Calculations on hexagonal InBa$_3$B$_9$O$_{18}$ (P6$_3$/m) with DFT (r2SCAN) yield an In-site V$_{zz}$ of -2.98 ×10²¹ V/m², an indium electric field gradient (EFG) asymmetry parameter of 0.00, an In quadrupolar coupling constant C$_Q$ (absolute value) of 55.6 MHz and a highest ν$_{NQR}$(In) of 9.27 MHz.
Calculations on tetragonal Al$_2$CuIr$_2$NiZr$_2$ (P$\bar{4}$m2) with DFT (r2SCAN) (remark: metallic, and in good metals electrons carry most of the heat) yield a Pugh's ratio B/G of 3.50, a longitudinal sound velocity of 5.04 km/s, a shear wave velocity of 2.29 km/s, a mean acoustic wave velocity of 2.59 km/s, a Debye temp. of 310 K and a κ$_{min}$ of 0.87 W/m-K.
Calculations on trigonal Hg$_2$BaCs$_3$Cl$_9$ (P$\bar{3}$m1) with r2SCAN+rVV10 yield a mean Bader atomic volume of cesium of 41.0 Å3, a mean Bader atomic volume of barium of 26.1 Å3, a mean Bader atomic volume of mercury of 19.1 Å3 and a mean Bader atomic volume of chlorine of 33.8 Å3.
Calculations on CuZnP2O7 (C2) with hybrid DFT (HSE06) yield a largest magnitude of the magnetisation integrated over one Cu-centred atomic sphere of 0.80 μB.